Q: What does DFT (r2SCAN) give for Ti<sub>9</sub>C<sub>4</sub>O<sub>2</sub> [P-3c1, trigonal] (remark: the magnetic order is undecided)?
A: The largest atom-resolved magnetic moment is 0.09 μ_B, the J<sub>s</sub> is 0.05 T, the magnitude of the spin polarization at the Fermi level is 16 % and the energy of the lowest non-ferromagnetic order relative to the ferromagnetic state is 1 meV per magnetic atom.

Task: estimate the r2SCAN+rVV10, without spin-orbit coupling, at 300 K result for Mg2HgCdSe4 [I-42m].
Answer: electron effective mass for density of states calculations 0.15 m_0 and hole density-of-states effective mass 1.77 m_0

Task: estimate the DFT (r2SCAN) result for the (112) surface of radium chromium oxide RaCrO<sub>4</sub> [I4<sub>1</sub>/a, tetragonal] (spin-unpolarized).
Answer: E<sub>vac</sub> − E<sub>VBM</sub> 6.99 eV

Q: What does DFT (r2SCAN) give for intermetallic Ti<sub>3</sub>Ni<sub>12</sub>Ga [P-6m2, hexagonal] (remark: the magnetic order is undecided)?
A: The net magnetic moment μ is 0.04 μB/atom.